DFT results

Ba₆RhAg₂Au (space group P2₁/c)
functional: r²SCAN
number of 5d electrons per gold atom in filled states: 9.8
EF-referenced center of mass of the occupied Au 5d partial DOS: -4.79 eV

Ni2CuAl3 (space group P4/mmm)
functional: r²SCAN
number of 3d electrons per nickel atom in filled states: 9.0
EF-referenced center of mass of the occupied Ni 3d partial DOS: -2.48 eV
number of 3d electrons per copper atom in filled states: 9.7
EF-referenced center of mass of the occupied Cu 3d partial DOS: -4.30 eV
number of 3p electrons per aluminum atom in filled states: 2.5
EF-referenced center of mass of the occupied Al 3p partial DOS: -4.66 eV

Au(AsF₆)F (space group Imma)
functional: r²SCAN
number of 2p electrons per fluorine atom in filled states: 5.5
barycentre of the filled part of the F 2p band referenced to the valence band edge Ev: -3.66 eV

SrMn₃Al₉ (space group C2/m)
functional: r²SCAN
number of 3d electrons per manganese atom in filled states: 5.8
EF-referenced center of mass of the occupied Mn 3d partial DOS: -2.55 eV
number of 3p electrons per aluminum atom in filled states: 2.3
EF-referenced center of mass of the occupied Al 3p partial DOS: -3.70 eV

C₉H₁₃EuN₄O₉ (space group P1̄)
functional: r2SCAN+rVV10
number of 2p electrons per oxygen atom in filled states: 4.8
EF-referenced center of mass of the occupied O 2p partial DOS: -3.87 eV
number of 2p electrons per nitrogen atom in filled states: 3.3
EF-referenced center of mass of the occupied N 2p partial DOS: -4.05 eV
number of 1s electrons per hydrogen atom in filled states: 0.4
EF-referenced center of mass of the occupied H 1s partial DOS: -6.77 eV

LaAuSb (space group P3m1)
functional: r2SCAN+rVV10
number of 5d electrons per lanthanum atom in filled states: 2.2
EF-referenced center of mass of the occupied La 5d partial DOS: -2.57 eV
number of 4f electrons per lanthanum atom in filled states: 0.2
EF-referenced center of mass of the occupied La 4f partial DOS: -2.20 eV
number of 5d electrons per gold atom in filled states: 9.6
EF-referenced center of mass of the occupied Au 5d partial DOS: -5.27 eV

K₃SmSi₂O₇ (space group P6₃/mcm)
functional: r²SCAN
number of 2p electrons per oxygen atom in filled states: 5.1
barycentre of the filled part of the O 2p band referenced to the valence band edge Ev: -2.05 eV

Y₄GaN₃ (space group P6₃/mmc)
functional: r²SCAN
number of 2p electrons per nitrogen atom in filled states: 4.2
EF-referenced center of mass of the occupied N 2p partial DOS: -3.31 eV

Sc₅Ru₆Sb (space group Immm)
functional: r²SCAN
number of 3d electrons per scandium atom in filled states: 1.8
EF-referenced center of mass of the occupied Sc 3d partial DOS: -1.90 eV
number of 4d electrons per ruthenium atom in filled states: 7.6
EF-referenced center of mass of the occupied Ru 4d partial DOS: -1.77 eV
number of 5s electrons per antimony atom in filled states: 1.4
EF-referenced center of mass of the occupied Sb 5s partial DOS: -10.66 eV

La₂PdAgSb₄ (space group P4̄m2)
functional: r2SCAN+rVV10
number of 4d electrons per silver atom in filled states: 9.8
EF-referenced center of mass of the occupied Ag 4d partial DOS: -5.09 eV
number of 5s electrons per antimony atom in filled states: 1.6
EF-referenced center of mass of the occupied Sb 5s partial DOS: -9.22 eV
number of 5p electrons per antimony atom in filled states: 3.5
EF-referenced center of mass of the occupied Sb 5p partial DOS: -2.57 eV

Cu4Au3Ga2 (space group C2/m)
functional: r²SCAN
number of 4p electrons per gallium atom in filled states: 2.7
EF-referenced center of mass of the occupied Ga 4p partial DOS: -4.34 eV

TiNbSbO₆ (space group P1̄)
functional: r²SCAN
number of 5p electrons per antimony atom in filled states: 1.4
barycentre of the filled part of the Sb 5p band referenced to the valence band edge Ev: -3.62 eV
number of 2p electrons per oxygen atom in filled states: 4.9
barycentre of the filled part of the O 2p band referenced to the valence band edge Ev: -2.98 eV

Ba2BiTaS6 (space group C2/m)
functional: r2SCAN+rVV10
number of 5p electrons per barium atom in filled states: 6.0
barycentre of the filled part of the Ba 5p band referenced to the valence band edge Ev: -12.20 eV
number of 6s electrons per bismuth atom in filled states: 1.9
barycentre of the filled part of the Bi 6s band referenced to the valence band edge Ev: -9.97 eV
number of 6p electrons per bismuth atom in filled states: 2.1
number of 5d electrons per tantalum atom in filled states: 3.5

NaVTe₂ (space group C2/m)
functional: r2SCAN+rVV10
number of 3d electrons per vanadium atom in filled states: 3.8
EF-referenced center of mass of the occupied V 3d partial DOS: -1.46 eV
number of 5s electrons per tellurium atom in filled states: 1.8
EF-referenced center of mass of the occupied Te 5s partial DOS: -10.97 eV
number of 5p electrons per tellurium atom in filled states: 4.7
EF-referenced center of mass of the occupied Te 5p partial DOS: -2.59 eV

iron(II) perrhenate (FeRe₂O₈) (space group C2/m)
functional: r2SCAN+U+rVV10
number of 3d electrons per iron atom in filled states: 6.1
barycentre of the filled part of the Fe 3d band referenced to the valence band edge Ev: -3.61 eV
number of 5d electrons per rhenium atom in filled states: 3.9
barycentre of the filled part of the Re 5d band referenced to the valence band edge Ev: -6.63 eV
number of 2p electrons per oxygen atom in filled states: 4.7
barycentre of the filled part of the O 2p band referenced to the valence band edge Ev: -4.50 eV

Tl3Zn2Cl2F5 (space group I4/mmm)
functional: r2SCAN+rVV10
number of 3p electrons per chlorine atom in filled states: 5.4
barycentre of the filled part of the Cl 3p band referenced to the valence band edge Ev: -2.90 eV
number of 2p electrons per fluorine atom in filled states: 5.7
barycentre of the filled part of the F 2p band referenced to the valence band edge Ev: -4.13 eV